Calculated properties

PBEsol run on SnPtSe2S2, 2D sheet, +4.5% biaxial strain in its plane finished: electron affinity χ = 4.80 eV
PBE run on Bi3SbSe6, 2D sheet finished: electron affinity χ = 4.99 eV
HSE06@PBE run on ordered MoS1.5Se0.5, 2D sheet, +2% biaxial strain in its plane (remark: doubtful) finished: electron affinity χ = 4.12 eV
PBEsol run on SnPtSe4, 2D sheet finished: electron affinity χ = 4.65 eV
HSE06 run on GeSSe, 2D sheet, +3% biaxial strain in its plane (remark: doubtful) finished: electron affinity χ = 5.91 eV
r²SCAN run on SbAlSe2Te, 2D sheet (remark: doubtful) finished: electron affinity χ = 4.18 eV
rSCAN run on In2PBr, sheet finished: electron affinity χ = 5.38 eV
PBE run on ScSnSbS4, 2D sheet (remark: doubtful) finished: electron affinity χ = 4.32 eV
PBE0@PBE run on In6Se5S, 2D sheet, +2% biaxial strain in its plane (remark: doubtful) finished: electron affinity χ = 4.14 eV
PBEsol run on CdH2O2, sheet finished: electron affinity χ = 2.09 eV
LDA run on ZrPtS4, sheet, -1% uniaxial strain in its plane, at right angles to a shortest lattice vector finished: electron affinity χ = 5.42 eV
PBE run on ZrMoS4, 2D sheet, +3.6% biaxial strain in its plane finished: electron affinity χ = 6.20 eV